Computed values

Calculations on the tetragonal CuIn2AsSe2(100) surface (space group I-4m2) (d_slab = 4.2 Å) with hybrid DFT (HSE06) yield an ionization potential (IP) of 5.41 eV.

With HISS+SOC, we obtain for the rhombohedral MgHfAs2(11-20) surface (space group R-3m) (d_slab = 7.6 Å) (remark: doubtful: this k-mesh is coarse for a metal) an ionization potential (IP) of 4.96 eV.

Calculations on a sheet of AsSeCl (space group C2/m) (2 layers) with DFT (r2SCAN) yield an ionization potential (IP) of 6.13 eV.

Calculations on the (11-20) surface of RbNbCl6 (space group R-3m) (4.8 Å film) with r2SCAN+rVV10 yield an ionization potential (IP) of 7.82 eV.

Calculations on the (001) surface of CaV2O6 (space group C2/c) (11.1 Å film) with hybrid DFT (HSE06) yield an ionization potential (IP) of 7.98 eV.

With MGGAC, we obtain for a (010) slab of orthorhombic LiAlSe2 (lithium aluminum diselenide) (space group Pna21) (d_slab = 12.4 Å) an ionization potential (IP) of 6.83 eV.

Calculations on a 2D sheet of rhombohedral ThOI2 (space group R3m) (layer count 1) with DFT (LDA) yield an ionization potential (IP) of 5.96 eV.

Calculations on the (110) surface of KAgC2 (space group P4/mmm) (6.0 Å film) with hybrid DFT (HSE06) yield an ionization potential (IP) of 5.97 eV.

With DFT (r2SCAN), we obtain for a neutral Hf vacancy (site 1 of 2) in a sheet of Hf3PtS8 (36-atom cell) an ionization potential (IP) of 5.96 eV.

With DFT (r2SCAN), we obtain for a 2D sheet of monoclinic YFeF6 (space group C2/m) (layer count 1) an ionization potential (IP) of 8.77 eV.

Calculations on the (010) surface of Cd2HgTe3 (space group Cc) (6.9 Å film) with DFT (r2SCAN) yield an ionization potential (IP) of 5.42 eV.

Calculations on the orthorhombic Al3PAs2(010) surface (space group Imm2) (d_slab = 17.9 Å) with DFT (LDA) yield an ionization potential (IP) of 5.60 eV.

With DFT (r2SCAN), we obtain for the orthorhombic ordered Ge0.5Si0.5O2(010) surface (space group Cmmm) (d_slab = 15.3 Å) an ionization potential (IP) of 8.02 eV.

With PBEsol+D3, we obtain for the orthorhombic CsO2Cl(100) surface (space group Cmcm) (d_slab = 6.5 Å) an ionization potential (IP) of 4.27 eV.

With HISS, we obtain for a film with its surfaces parallel to the (100) planes of InP (indium monophosphide) (~14 Å thick, outermost P replaced by Sb) an ionization potential (IP) of 4.66 eV.

Calculations on the tetragonal Cs2GeI4(100) surface (space group I4/mmm) (d_slab = 14.5 Å) with DFT (LDA) yield an ionization potential (IP) of 4.81 eV.